{"compound": "intermetallic NbMnFeSn", "space_group": "F-43m", "system": "recoil-free γ-ray resonance absorption by tin-119", "method": "r²SCAN", "Sn isomer shift relative to CaSnO3 or SnO2 [mm/s]": 1.22, "Sn quadrupole splitting [mm/s]": -0.07, "V_zz(Sn) [×10²¹ V/m²]": 0.82, "η of the EFG at Sn": 0.00}
{"compound": "SnGeOF2", "space_group": "C2/m", "system": "recoil-free γ-ray resonance absorption by tin-119", "method": "r2SCAN+rVV10", "Sn isomer shift relative to CaSnO3 or SnO2 [mm/s]": 3.29, "Sn quadrupole splitting [mm/s]": 2.74, "V_zz(Sn) [×10²¹ V/m²]": -32.3, "η of the EFG at Sn": 0.38}
{"compound": "iron tin chloride Fe2SnCl8", "space_group": "C2/m", "system": "recoil-free γ-ray resonance absorption by tin-119", "method": "r2SCAN+rVV10", "Sn isomer shift relative to CaSnO3 or SnO2 [mm/s]": 4.13, "Sn quadrupole splitting [mm/s]": -0.36, "V_zz(Sn) [×10²¹ V/m²]": 3.88, "η of the EFG at Sn": 0.90}
{"compound": "intermetallic Ba2InSn6", "space_group": "P-3m1", "system": "recoil-free γ-ray resonance absorption by tin-119", "method": "r²SCAN", "Sn isomer shift relative to CaSnO3 or SnO2 [mm/s]": 2.40, "Sn quadrupole splitting [mm/s]": -0.87, "V_zz(Sn) [×10²¹ V/m²]": 10.1, "η of the EFG at Sn": 0.50}
{"compound": "calcium tin antimonide Ca5Sn2Sb6", "space_group": "Pbam", "system": "recoil-free γ-ray resonance absorption by tin-119", "method": "r2SCAN+rVV10", "Sn isomer shift relative to CaSnO3 or SnO2 [mm/s]": 1.87, "Sn quadrupole splitting [mm/s]": 0.09, "V_zz(Sn) [×10²¹ V/m²]": -1.04, "η of the EFG at Sn": 0.76}
{"compound": "intermetallic LaSc2Ag2Sn2", "space_group": "R-3m", "system": "recoil-free γ-ray resonance absorption by tin-119", "method": "r²SCAN", "Sn isomer shift relative to CaSnO3 or SnO2 [mm/s]": 1.77, "Sn quadrupole splitting [mm/s]": 0.68, "V_zz(Sn) [×10²¹ V/m²]": -8.17, "η of the EFG at Sn": 0.00}
{"compound": "intermetallic Sr2Au3In4Sn", "space_group": "P-4m2", "system": "recoil-free γ-ray resonance absorption by tin-119", "method": "r²SCAN", "Sn isomer shift relative to CaSnO3 or SnO2 [mm/s]": 2.22, "Sn quadrupole splitting [mm/s]": 1.09, "V_zz(Sn) [×10²¹ V/m²]": -13.1, "η of the EFG at Sn": 0.00}
{"compound": "La5SnBi4", "space_group": "I4/m", "system": "119Sn Mössbauer spectrum", "method": "r2SCAN+rVV10", "Sn isomer shift relative to CaSnO3 or SnO2 [mm/s]": 2.08, "Sn quadrupole splitting [mm/s]": -0.36, "V_zz(Sn) [×10²¹ V/m²]": 4.38, "η of the EFG at Sn": 0.00}
{"compound": "intermetallic La5ZnSn2", "space_group": "I4/mcm", "system": "recoil-free γ-ray resonance absorption by tin-119", "method": "r²SCAN", "Sn isomer shift relative to CaSnO3 or SnO2 [mm/s]": 1.95, "Sn quadrupole splitting [mm/s]": 0.96, "V_zz(Sn) [×10²¹ V/m²]": 10.0, "η of the EFG at Sn": 0.99}
{"compound": "intermetallic Ca3Au3Sn", "space_group": "C2/m", "system": "recoil-free γ-ray resonance absorption by tin-119", "method": "r²SCAN", "Sn isomer shift relative to CaSnO3 or SnO2 [mm/s]": 1.95, "Sn quadrupole splitting [mm/s]": -0.94, "V_zz(Sn) [×10²¹ V/m²]": 11.3, "η of the EFG at Sn": 0.12}
{"compound": "potassium bismuth tin sulfide K2Bi2SnS6", "space_group": "C2/m", "system": "recoil-free γ-ray resonance absorption by tin-119", "method": "r2SCAN+rVV10", "Sn isomer shift relative to CaSnO3 or SnO2 [mm/s]": 1.06, "Sn quadrupole splitting [mm/s]": 0.42, "V_zz(Sn) [×10²¹ V/m²]": -5.12, "η of the EFG at Sn": 0.09}
{"compound": "calcium tin sulfide CaSnS2", "space_group": "P2_1/c", "system": "recoil-free γ-ray resonance absorption by tin-119", "method": "r²SCAN", "Sn isomer shift relative to CaSnO3 or SnO2 [mm/s]": 3.35, "Sn quadrupole splitting [mm/s]": 0.94, "V_zz(Sn) [×10²¹ V/m²]": -11.3, "η of the EFG at Sn": 0.12}
{"compound": "intermetallic Mn4Pt15Sn", "space_group": "P4/mmm", "system": "recoil-free γ-ray resonance absorption by tin-119", "method": "r²SCAN", "Sn isomer shift relative to CaSnO3 or SnO2 [mm/s]": 1.40, "Sn quadrupole splitting [mm/s]": -0.17, "V_zz(Sn) [×10²¹ V/m²]": 2.11, "η of the EFG at Sn": 0.00}
{"compound": "intermetallic Ti5Mn4Sn", "space_group": "P4/mmm", "system": "recoil-free γ-ray resonance absorption by tin-119", "method": "r²SCAN", "Sn isomer shift relative to CaSnO3 or SnO2 [mm/s]": 1.74, "Sn quadrupole splitting [mm/s]": 0.66, "V_zz(Sn) [×10²¹ V/m²]": -7.90, "η of the EFG at Sn": 0.00}
{"compound": "Cu13SnVAs2S16", "space_group": "Cc", "system": "recoil-free γ-ray resonance absorption by tin-119", "method": "r²SCAN", "Sn isomer shift relative to CaSnO3 or SnO2 [mm/s]": 1.55, "Sn quadrupole splitting [mm/s]": -0.07, "V_zz(Sn) [×10²¹ V/m²]": 0.82, "η of the EFG at Sn": 0.64}
{"compound": "intermetallic YMg2Pd4Sn", "space_group": "R-3m", "system": "recoil-free γ-ray resonance absorption by tin-119", "method": "r²SCAN", "Sn isomer shift relative to CaSnO3 or SnO2 [mm/s]": 1.39, "Sn quadrupole splitting [mm/s]": 0.36, "V_zz(Sn) [×10²¹ V/m²]": -4.35, "η of the EFG at Sn": 0.00}